formula, space group, method, computed 1L band gap [eV]
SbSiSe3, #148, HSE06, 1.70
PtGeS4, #10, HSE06, 2.07
P2TeSe6, #146, HSE06, 2.08
NiBrCl, #31, HSE06, 3.59